{"compound": "SnGe5Si8", "space_group": "Imm2", "method": "SCAN", "calculated largest energy gap near the Fermi level [eV]": 0.254, "calculated energy gap between occupied and unoccupied states [eV]": 0.254}
{"compound": "Ag4 Cd1 Ge2 S7", "space_group": "No. 9", "system": "point defect Se_Ge (site 2 of 2), 1 in 4", "method": "r²SCAN", "calculated largest energy gap near the Fermi level [eV]": 1.079, "calculated energy gap between occupied and unoccupied states [eV]": 1.079}
{"compound": "Al3 As4 Ga4 P3", "space_group": "No. 8", "system": "neutral point defect As_Al (next to 1 As and 3 P), 28-atom cell", "method": "r²SCAN50", "calculated largest energy gap near the Fermi level [eV]": 2.029, "calculated energy gap between occupied and unoccupied states [eV]": 2.029}
{"compound": "Ga1 In1 N5 Sc3", "space_group": "No. 160", "system": "point defect Ge_In, 1 in 4", "method": "GGA-PBEsol", "calculated largest energy gap near the Fermi level [eV]": 0.593, "calculated energy gap between occupied and unoccupied states [eV]": 0.000}
{"compound": "Pb6 S5 Se1", "space_group": "No. 164", "system": "neutral point defect V_Pb (site 3 of 3), 36-atom cell", "method": "GGA-PBEsol", "calculated largest energy gap near the Fermi level [eV]": 0.358, "calculated energy gap between occupied and unoccupied states [eV]": 0.000}
{"compound": "N2 O1 Zr2", "space_group": "No. 12", "method": "HSE", "calculated largest energy gap near the Fermi level [eV]": 2.807, "calculated energy gap between occupied and unoccupied states [eV]": 2.807}
{"compound": "Ca1 O2", "space_group": "No. 15", "method": "GGA-PBEsol", "calculated largest energy gap near the Fermi level [eV]": 3.101, "calculated energy gap between occupied and unoccupied states [eV]": 3.101}
{"compound": "C1 Na2 S3", "space_group": "No. 15", "system": "neutral point defect V_C, 36-atom cell", "method": "HSE", "calculated largest energy gap near the Fermi level [eV]": 2.015, "calculated energy gap between occupied and unoccupied states [eV]": 2.015}
{"compound": "Ba3 Cl2 Si1", "space_group": "No. 71", "method": "HSE", "calculated largest energy gap near the Fermi level [eV]": 0.201, "calculated energy gap between occupied and unoccupied states [eV]": 0.201}
{"compound": "Cd3Hg2Te5", "space_group": "Cm", "system": "neutral Cd interstitial, 30-atom cell", "method": "HSE12", "calculated largest energy gap near the Fermi level [eV]": 0.842, "calculated energy gap between occupied and unoccupied states [eV]": 0.842}
{"compound": "In2 P2 Sr1", "space_group": "No. 166", "method": "HSE", "calculated largest energy gap near the Fermi level [eV]": 0.893, "calculated energy gap between occupied and unoccupied states [eV]": 0.893}
{"compound": "zinc-blende GaAs", "space_group": "F-43m", "system": "Na substituting for Ga, 1 in 16", "method": "HSE", "calculated largest energy gap near the Fermi level [eV]": 1.000, "calculated energy gap between occupied and unoccupied states [eV]": 0.000, "expt.": "undoped GaAs (sphalerite, F-43m): band gap 1.43 eV (at Γ)"}